Computed values

DFT (r2SCAN) predicts that TcPd2 (space group Immm) has a magnetic moment per atom of 0.00 μ_B/atom.
As measured, SnCo (P6/mmm) has a formation enthalpy of -7 kcal/mol (298 K). DFT-PBEsol predicts that B35 SnCo has an E_f of -0.15 eV/atom.